Simulation summary

We ran HSE06 hybrid DFT on Gd_C in 4H-silicon carbide (P6_3mc) (on the 2a site with 4 Si neighbours at a mean 1.89 Å, with the pure elements as reservoirs) (remark: an unsure finite-size correction; the guest's 4f shell is frozen; not checked against measurements) and found that its formation energy with Fermi level at valence band top (charge +5) is 4.73 eV.
We ran r2SCAN with HSE06 band edges on interstitial H in diamond-cubic Ge (Fd-3m) (in the growth that favours it most, with chemical potentials relative to the elements of -0.71 eV for H) (remark: an unsure finite-size correction; not checked against measurements) and found that its formation energy with Fermi level at valence band top (charge +1) is 1.84 eV, its formation energy with Fermi level at valence band top (charge 0) is 2.44 eV, its formation energy with Fermi level at valence band top (charge -1) is 2.68 eV and its formation energy with Fermi level in mid gap is 2.22 eV.
When Zn_Nb in ferroelectric lithium niobate (R3c) (in the growth that favours it most, with chemical potentials relative to the elements of -2.19 eV for Zn and -7.72 eV for Nb) is calculated with r2SCAN with HSE06 band edges (remark: not checked against measurements), the formation energy with Fermi level at valence band top (charge +3) is 0.87 eV, the formation energy with Fermi level at valence band top (charge +2) is 1.39 eV, the formation energy with Fermi level at valence band top (charge +1) is 2.93 eV, the formation energy with Fermi level at valence band top (charge 0) is 4.81 eV, the formation energy with Fermi level at valence band top (charge -1) is 6.84 eV and the formation energy with Fermi level at valence band top (charge -3) is 9.80 eV.
We ran r2SCAN with HSE06 band edges on Te on As's site in zinc-blende GaAs (F-43m) (in the growth that favours it most, with chemical potentials relative to the elements of -0.89 eV for Te and -0.9 eV for As) (remark: not checked against measurements) and found that its formation energy with Fermi level at valence band top (charge +1) is -0.21 eV and its formation energy with Fermi level in mid gap is 0.46 eV.